When a vacuum-separated ZrO2 (101) slab containing 4 cation planes and constructed from the tetragonal structure (space group P42/nmc) (clean slab, indexed to a 3.6 × 3.6 × 5.2 Å bulk cell) is calculated with HSE06 on r2SCAN+rVV10 geometries (remark: not checked against measurements), the surface energy (mean of both faces) is 1.16 J/m², the energy relative to the bulk monoclinic (P21/c) phase is 505.1 meV per cation, the energy of the crystal that it was cut from relative to the bulk monoclinic (P21/c) phase is 95.3 meV per cation and the magnitude of the difference between its faces' vacuum levels is 0.00 eV.
When a Pca2_1 HfO2 (101) slab in vacuum (8 cation layers) (polarization along c, 1 NH2⁻ adsorbed on the positive surface and 1 H⁺ on the negative surface per 36 Å² cell) is calculated with r2SCAN+rVV10 (remark: not checked against measurements), the surface energy (mean of both faces, relative to the crystal and free NH3 at 0 K) is 1.70 J/m², the energy relative to the bulk monoclinic (P21/c) phase and free NH3 at 0 K is 528.3 meV per cation, the energy of the crystal that it was cut from relative to the bulk monoclinic (P21/c) phase is 44.8 meV per cation and the energy change from the bare film (per pair of charges put on the faces, taking up NH3, negative if favorable) is -3.030 eV.
We ran r2SCAN on r2SCAN+rVV10 geometries on an unsupported (010) nanosheet comprising 2 cationic layers of m-Hf0.5Zr0.5O2 (P21/c) (Hf/Zr/Hf/Zr plane sequence, bare faces) (remark: not checked against measurements; it may have no barrier to the lower form; only metastable) and found that its surface energy (mean of both faces) is 2.19 J/m², its energy relative to the bulk monoclinic (P21/c) phase is 1816.7 meV per cation and its magnitude of the difference between its faces' vacuum levels is 0.25 eV.